Computed values

DFT-r2SCAN run on a-InGaZnO4 cooled at a rate of 3 × 10¹² K/s, Zn atom (bonded to 4 O at 1.90 to 2.10 Å), defect-free, quenched sample 3 (remark: such values missed their lab check; a learned potential made the glass) finished: ⁶⁷Zn C_Q = 25.1 MHz, quadrupolar asymmetry parameter ηQ = 0.61